Simulation summary

[SevenNet-0 (machine-learned potential)] Ag₈VTi₅ in Cmmm, -1.2% (001) biaxial strain (remark: not the ground state): volume = 17 Å³ per atom